DFT results

DFT-PBEsol predicts that KLiSnN2 [P-4m2] has a cell volume per atom of 17.0 A^3/atom.
DFT-PBE predicts that AuNiPdSn [P3m1] (+2.4% equibiaxial strain in (11-20)) has a cell volume per atom of 18.8 A^3/atom.